| Crystal | System | Method | Remark | Result |
|---|---|---|---|---|
| α-cristobalite SiO2(101) with 4.9 single silanols per nm² | reaction O-Hf(OiPr)3* + H2O → O-Hf(OH)(OiPr)2* + iPrOH (co-reactant's ligand exchange; following O-H* + Hf(OiPr)4 → O-Hf(OiPr)3* + iPrOH; the grafted Hf is bonded to one O and one OH of the surface), 1.63 nm² cell | transition-state theory on rev-vdW-DF2//r2SCAN+rVV10 | r2SCAN+rVV10 missed its lab check on barriers; the products lie above the transition state; the reference surface relaxed to a lower form | log10 of the number of barrier crossings per second per free site from the gas at 1 Torr, 400 °C 4.8; log10 of the rate constant in s⁻¹ from the adsorbed state at 100 °C 8.3; log10 of the rate constant in s⁻¹ from the adsorbed state at 200 °C 9.2; log10 of the rate constant in s⁻¹ from the adsorbed state at 300 °C 9.8; log10 of the rate constant in s⁻¹ from the adsorbed state at 400 °C 10.2 |
| (111) surface of silicon with every outermost atom terminated by a single hydrogen atom | etch step (*Si)3Si(NH2) + HCl(g) → (*Si)2SiCl(NH2) + *SiH (HCl breaking the Si-Si back bond), lateral cell size: 1.15 nm² | transition-state theory on HSE06-D3(BJ)//r2SCAN+rVV10 with a ωB97M-V cluster correction | r2SCAN+rVV10 missed its lab check on barriers; a lower path may exist | decadic logarithm of the barrier-crossing frequency per vacant site in s⁻¹ from the gas at 1 Torr and 25 °C -23.0; decadic logarithm of the barrier-crossing frequency per vacant site in s⁻¹ from the gas at 1 Torr and 250 °C -12.1; decadic logarithm of the barrier-crossing frequency per vacant site in s⁻¹ from the gas at 1 Torr and 600 °C -6.2; log10 of the rate constant in s⁻¹ for reaction from the adsorbed state at 25 °C -16.5; log10 of the rate constant in s⁻¹ for reaction from the adsorbed state at 250 °C -4.0 |
| otherwise H-saturated Si(001)(2×1) containing rebonded SB steps | reaction GeH4(g) → GeH3* + H* (dissociative adsorption; GeH3 goes to the Ge atom and H to the Si atom) at two neighbouring rebonded atoms at a step's foot (bare Si and bare Ge), 4.73 nm² simulation cell | transition-state theory on HSE06-D3(BJ)//r2SCAN+rVV10 | r2SCAN+rVV10 missed its lab check on barriers | log10 of the number of barrier crossings per second per free site from the gas at 1 Torr, 600 °C 4.5; log10 of the number of barrier crossings per second per free site from the gas at 1 Torr, 800 °C 4.3; log10 of the number of barrier crossings per second per free site from the gas at 1 Torr, 1000 °C 4.1; log10 of the rate constant in s⁻¹ from the adsorbed state at 400 °C 11.1; log10 of the rate constant in s⁻¹ from the adsorbed state at 600 °C 11.3; log10 of the rate constant in s⁻¹ from the adsorbed state at 800 °C 11.4 |
| 2×2 adatom structure of clean Ge(111) | reaction BH3(g) → BH2* + H* (dissociative adsorption; BH2 goes to the Ge rest atom and H to the Ge adatom) at an adatom and the nearest rest atom (bare Ge and bare Ge), 1.66 nm² simulation cell | transition-state theory on RPBE//r2SCAN+rVV10 | r2SCAN+rVV10 missed its lab check on barriers; other bonds change too | log10 of the number of barrier crossings per second per free site from the gas at 1 Torr, 300 °C -0.3; log10 of the number of barrier crossings per second per free site from the gas at 1 Torr, 400 °C 0.1; log10 of the number of barrier crossings per second per free site from the gas at 1 Torr, 500 °C 0.4; log10 of the rate constant in s⁻¹ from the adsorbed state at 300 °C 2.4; log10 of the rate constant in s⁻¹ from the adsorbed state at 400 °C 3.9; log10 of the rate constant in s⁻¹ from the adsorbed state at 500 °C 4.9 |